single Ag atom on suspended single-layer 1H-WS$_{2}$ with one V_S in the top face, at the highest point of the minimum-energy path through the sheet by r²SCAN+rVV10 → deformation energy, E$_{def}$, of the 2D sheet 7.31 eV
MgO (space group Fm-3m), C on O's site, charge +2, spin 1, about C2v symmetry, nucleus: Mg with 5 O at 2.01 to 2.14 Å and 1 C at 2.29 Å, 2.29 Å from the atom with the most spin, mean of 2 alike by hybrid DFT (HSE06) (remark: this charge is never the stable one) → ²⁵Mg quadrupolar coupling constant C$_{Q}$ 1.20 MHz, EFG asymmetry parameter η 0.58, site spin magnetisation (Voronoi-cell integration) 0.052 electrons, N$_{s}$↑ − N$_{s}$↓ in the atom's PAW sphere 0.004 electrons, p contribution to the site's PAW-sphere spin magnetisation 0.008 electrons, d-orbital spin population in the atom's PAW sphere 0.005 electrons
In$_{2}$O$_{3}$ (amorphous), O atom (bonded to 4 In; 2.61 Å from the defect) at an O vacancy holding two H (charge 0; as two H on metals; the missing O was bonded to 4 In; nearest metals In at 2.0 Å, In at 2.2 Å, In at 2.3 Å, In at 2.6 Å and In at 3.7 Å) by LAK on r²SCAN geometries (remark: such values missed their lab check; a learned potential made the glass) → C_Q (e²qQ/h) of ¹⁷O 1.90 MHz
α-cristobalite SiO$_{2}$(101) with 4.9 Q³ silanols/nm², Cl atom (in Cl4H2NSi2; bonded to Si; Cl-Si 2.03 Å; one of 3 alike) of the adsorbed product of the step O-Si(SiCl3)Cl2* + NH3 → O-Si(SiCl3)Cl(NH2)* + HCl (earlier: Si2Cl6 binds at O-H and loses Cl as HCl; SiCl3 = trichlorosilyl), coverage = 0.61/nm2 by PBEsol ΔSCF on r²SCAN+rVV10 geometries (remark: not checked against measurements; the product may have lower forms) → Cl 2p3/2 binding energy shift relative to Cl bonded to Si in gas-phase Si$_{2}$Cl$_{6}$ -0.35 eV
product complex of the gas-phase reaction Hf(N(CH3)2)4 + Si(NH2)4 → Hf(NHSi(NH2)3)(N(CH3)2)3 + HN(CH3)2, singlet; second reactant: a molecular model of an amino group; surface modeled: silicon nitride by ωB97X-D3(BJ) → interatomic distance R(Hf-N) for the bond cleaved during the reaction 2.48 Å, MBO of the Hf–N bond that breaks in the reaction 0.30, interatomic distance R(H-N) for the bond cleaved during the reaction 2.77 Å, MBO of the H–N bond that breaks in the reaction 0.00, Hf-N internuclear distance for the bond formed in going from reactants to products 2.17 Å, MBO(Hf–N) for the bond formed during the reaction 0.81
acetic acid adsorbed on bare RuO2(110), coverage 0.85 per nm², intact by vdW-DF2 (remark: at best metastable, as a reacted form is lower in r2SCAN+rVV10) → d$_{min}$(O_ads-Ru_surf) 2.15 Å
gas-phase reaction SiI(CH3)3 → SiI(CH3)2 + CH3 by a collision-limit estimate on ωB97M-V//PBE0-D3(BJ) with Lindemann falloff (remark: not checked against measurements) → log10 of the upper limit to the rate constant in s⁻¹ at 300 °C in 100 Pa of N$_{2}$ -16.4
pristine Pt(111), reaction HfCp2Cl2 → Hf(C5H5)Cl2* + C5H5* (HfCp2Cl2 = dichlorobis(cyclopentadienyl)hafnium), cell footprint 1.07 nm², gas pressure set to 10 Pa by transition-state theory on rev-vdW-DF2//r²SCAN+rVV10 (remark: this method missed its lab check on sticking probabilities; a lower, reacted state exists; its electronic state is in doubt; the saddle covers only part of the step; the saddle may be that of another motion; with estimated vibrations) → log10 of the site-normalised net rate (s⁻¹) at 150 °C, parallel reactions not considered 4.1, log10 of the site-normalised net rate (s⁻¹) at 250 °C, parallel reactions not considered 4.1, log10 of the site-normalised net rate (s⁻¹) at 350 °C, parallel reactions not considered 4.0, log10 of the site-normalised net rate (s⁻¹) at 450 °C, parallel reactions not considered 3.8
unpassivated, adsorbate-free Si(001) surface, 2×1, reaction SbH3(g) → SbH2* + H* (dissociative adsorption) at the two atoms of one dimer (bare Ge and bare Ge), 2.36 nm² simulation cell by r²SCAN+rVV10 → ΔE$_{ZPE}$ of the intrinsic activation barrier (adsorbed state → TS) -0.07 eV, ZPE correction to the transition state energy, referenced to the separated reactants -0.02 eV, change in zero-point energy on adsorption, before reaction 0.06 eV, zero-point energy correction to the reaction energy from the separated reactants to the product 0.07 eV
oxygen-deficient Mg-doped rutile TiO$_{2}$ (1 Ti-site Mg and 1 O vacancy in 12 f.u.), most favorable arrangement found, cell and ions relaxed, space group Pm, axes referred to ideal rutile, a ≤ b by PBEsol on r²SCAN+rVV10 geometries (remark: not checked against measurements) → average titanium Born charge along a 5.75 e, average Born dynamical charge of Ti along b 5.75 e, site-averaged BEC of Ti along c 6.92 e, average magnesium Born charge along a 2.36 e, average Born dynamical charge of Mg along b 2.36 e, site-averaged BEC of Mg along c 2.41 e
cubic AlNi (space group Pm-3m), step edge parallel to [1-10] between (110) terraces, one-layer step without reconstruction, taken from a (4 4 -1) vicinal with 11.4 Å terraces, most stable PBEsol edge at the centre of the chemical potential window, lowest coordination at Al (CN 7), 0.5 more Al per period along the step than bulk and terraces account for by r²SCAN+rVV10 on rescaled PBEsol geometries (remark: such dipoles came out smaller than the few measured ones) → step-edge dipole p$_{step}$ per unit cell along the step (positive if the work function drops) 0.226 D
hexagonal PtLuP (space group P-6m2), r2SCAN-optimized geometry by r²SCAN + spin-orbit coupling + Boltzmann transport with a constant mean free path (remark: not checked against measurements; the lattice has imaginary phonons at 295 K in one or more functionals) → transverse Lorentz-force magnetoresistance Δρ/ρ (mean over three axes, B × MFP = 100 T nm) 0.87 %, transverse Lorentz-force magnetoresistance Δρ/ρ (mean over three axes, B × MFP = 1000 T nm) 16 %, orbital magnetoresistance with field parallel to current (average of three axes, B times mean free path = 100 T nm) 0.091 %, orbital magnetoresistance with field parallel to current (average of three axes, B times mean free path = 1000 T nm) 3.0 %
a single Cu adatom on Co(0001) with Pb in a quarter of its top layer by RPBE (remark: the added element's arrangement is assumed) → adatom–surface-atom exchange energy -0.577 eV
gas-phase reaction MoCl5(py) → MoCl5 + pyridine, py: pyridine by PBE0-D3(BJ) (remark: this method missed its lab check) → bond-breaking enthalpy at 298 K 106.4 kJ mol⁻¹, reaction entropy ΔS$_{r}$ (298 K, 1 bar) 170 J/(mol K)
layered hexagonal (held flat) GaN with B on 16.7% of the cation sites, stress-free, one quasi-random Ga40B8N48 cell by r²SCAN+rVV10 (remark: not checked against measurements) → total energy difference with respect to the wurtzite phase 397.3 meV per formula unit
bare W(110), reaction Mo(cht)(CO)3 → C10H7MoO3* + H* (by C-H scission; Mo(cht)(CO)3 = tricarbonyl(cycloheptatriene)molybdenum) at a full inhibitor layer of bis(dimethylamino)dimethylsilane (bound by SiMe2(NMe2)2 → SiC4H12N* + C2H6N*; 1.3 per nm²), 1.48 nm² cell, gas at 10 Pa by transition-state theory on rev-vdW-DF2//r²SCAN+rVV10 (remark: not checked against measurements; from a constrained structure, not a true saddle; the inhibitors move aside, over an unknown barrier; the top may be a constrained point on the way into the layer; with estimated vibrations) → log10 of the site-normalised net rate (s⁻¹) at 150 °C, parallel reactions not considered -15.2, log10 of the site-normalised net rate (s⁻¹) at 250 °C, parallel reactions not considered -13.3, log10 of the site-normalised net rate (s⁻¹) at 350 °C, parallel reactions not considered -12.0
orthorhombic Re$_{2}$LaSi$_{2}$ (space group Imma), crystal structure from r²SCAN, cell edges a, b, c in order of increasing length by r²SCAN + spin-orbit coupling → ballistic-limit conductance per cross-sectional area, current crossing the (001) plane 0.0875 ×10¹⁵ S/m², ballistic-limit conductance per cross-sectional area, current crossing the (100) plane 0.280 ×10¹⁵ S/m², ballistic-limit conductance per cross-sectional area, current crossing the (010) plane 0.242 ×10¹⁵ S/m², ballistic-limit conductance per cross-sectional area, current crossing the (110) plane 0.263 ×10¹⁵ S/m², ballistic-limit conductance per cross-sectional area, current crossing the (101) plane 0.277 ×10¹⁵ S/m², ballistic-limit conductance per cross-sectional area, current crossing the (011) plane 0.238 ×10¹⁵ S/m²
one antimony atom incorporated on the nickel sublattice of NiSi$_{2}$ at 0.7 Å below the silicon-terminated (111) face, Sb displaced from the lattice site after relaxation by RPBE on rescaled rev-vdW-DF2 geometries (remark: the same calculation in rev-vdW-DF2 missed its lab check on pure metals) → energy to replace one nickel atom with antimony, referred to gaseous SbH$_{3}$ less 3/2 H$_{2}$ and to ferromagnetic solid nickel 0.20 eV
tetragonal Mg$_{4}$BaSi$_{3}$ (space group P4/mmm), r2SCAN-optimized geometry by LAK (remark: its Fermi surface is small, so slight doping could change this greatly) → mean Fermi velocity v$_{F}$ 3.51 ×10⁵ m/s
unsupported (110) thin film of I41/amd anatase TiO$_{2}$ with a thickness of 18 metal-atom layers, nothing adsorbed on either face by LDA on r²SCAN+rVV10 geometries (remark: not checked against measurements) → surface formation energy (mean of both faces) 1.43 J m-2, abs(E$_{vac}$(top face) − E$_{vac}$(bottom face)) 0.00 eV
C2H5SH adsorbed on bare Al(111), molecularly adsorbed at 0.91 per nm² by vdW-DF2 (remark: the same calculation in r2SCAN+rVV10 missed its lab check) → E$_{ad}$ (negative values indicate attraction to the surface) -0.36 eV
elementary step SiCl$_{2}$* + * → SiCl* + Cl* on tetragonal WSi$_{2}$(112) with Si termination by rev-vdW-DF2 (remark: not checked against measurements) → reaction energy at infinite separation of the adsorbed species -0.26 eV
gas-phase dissociative electron attachment e⁻ + Al(OEt) → Al⁻ + OEt by PBE0-D3(BJ)//ωB97X-D3(BJ) (remark: not checked against measurements; a structure keeps a stray imaginary mode) → reaction threshold energy from thermochemistry at 0 K 4.26 eV
pristine Ru(0001), reaction Ru(PhEt)(Et-chd) → Ru(PhEt)* + Et-chd* (Ru(PhEt)(Et-chd) = (1-ethyl-1,4-cyclohexadiene)(ethylbenzene)ruthenium) at a full inhibitor layer of (dimethylamino)trimethylsilane (bound by SiMe3(NMe2) → SiC5H14N* + ½ H2; 1.9 per nm²), less one molecule per cell,, 1.57 nm² periodic slab model by r²SCAN+rVV10 (remark: not checked against measurements; from a constrained structure, not a true saddle; the inhibitors move aside, over an unknown barrier) → transition-state energy relative to the separated reactants -1.07 eV, reaction barrier from the adsorbed state 0.66 eV, TS energy on the inhibited surface relative to that on the uninhibited surface, each at its best site 1.04 eV
beta-Si$_{3}$N$_{4}$, defect pair of carbon incorporated on the silicon sublattice and oxygen incorporated on the nitrogen sublattice, defect charge -1, C1 point symmetry by PBEsol at r²SCAN's lattice → mean separation of the defect's carbon atom from 3 neighbouring nitrogen atoms 1.502 Å, mean separation of the defect's oxygen atom from 2 neighbouring silicon atoms 1.643 Å
rutile cell of 8 TiO$_{2}$ formula units with substitution of 1 Mg for Ti and 2 F for O, lowest-energy configuration found, relaxed to zero stress, space group C2/m by DD-PBE0 on r²SCAN+rVV10 geometries (remark: not checked against measurements) → calculated band gap 3.62 eV
rhombohedral Sb$_{2}$Te$_{3}$, aluminum incorporated on the antimony sublattice by DD-RSH-CAM (remark: a further charge may be stable; this method missed its lab check) → stable dopant charge state q (the only one) 0.00 e
C (space group Fd-3m), B on C's site next to a vacancy of C, in the lowest form on its migration path by hybrid DFT (HSE06) (remark: the pair may not be bound; the same calculation in r2SCAN missed its lab check) → minimum principal component of the elastic dipole tensor, charge state -2, Fermi level at the valence band maximum (positive for expansion) -15.6 eV, intermediate principal value of the elastic dipole tensor (positive = expansive) for charge state -2, Fermi level at the VBM 6.6 eV, P$_{1}$ in the -2 charge state for E$_{F}$ = E$_{v}$ (elastic dipole principal values ordered P$_{1}$ ≥ P$_{2}$ ≥ P$_{3}$, positive for dilatation of the crystal) 17.4 eV
exit-channel complex of the gas-phase NbF$_{5}$ + SiH$_{3}$ → NbF$_{4}$ + SiH$_{3}$F abstraction, spin-1/2 state by PBE0-D3(BJ)//ωB97X-D3(BJ) (remark: not checked against measurements) → H(298 K) − ΣH(free reactants, 298 K) -131.4 kJ mol⁻¹
step Si(OH)$_{3}$(N(CH$_{3}$)$_{2}$) + HF → CH$_{3}$(NHCH$_{3}$) + SiF(OH)$_{3}$ in aqueous medium, in pure water, 1 M undissociated molecules, continuum solvation only by ωB97M-V/C-PCM//B3LYP-D4 (remark: checked against only a few measurements) → reaction Gibbs energy Δ$_{r}$G at 25 °C -88.8 kJ mol⁻¹
layered hexagonal (held flat) GaN with Sc on 41.7% of the cation sites, clamped to the wurtzite phase's (0001) plane at -1% biaxial strain, one quasi-random Ga28Sc20N48 cell by DFT (PBEsol) (remark: not checked against measurements) → energy relative to the wurtzite film 300.7 meV per formula unit
tetragonal Cu$_{4}$KSe$_{3}$ (space group P4/mmm), r2SCAN-optimized geometry by DFT (r2SCAN) → mean Fermi velocity v$_{F}$ 3.37 ×10⁵ m/s